* Na₂CaCeBr₈ (No. 10): DFT-r2SCAN r2SCAN band gap without spin-orbit coupling 0.66 eV
* Mg6CrS8 (Fm-3m): DFT-r2SCAN optical reflectivity R at 450 nm 18 %, optical reflectivity R at 550 nm 13 %, optical reflectivity R at 633 nm 12 %, optical reflectivity R at 650 nm 11 %